Simulation summary

V_O near the a-Al2O3/bixbyite-In2O3(001) interface, 5.2 Å into the a-Al2O3 from interface 1 | TASK (remark: one site in one model; shallow levels aren't counted; the defect moves or rebonds away from this site; a nearby site is lower; a lower state of another sort isn't counted; a lower structure may be missing) | energetically favoured defect charge with the Fermi level at the VB edge of bixbyite-type In2O3 2 e | most stable charge state for E_F at the bixbyite In2O3 CBM 1 e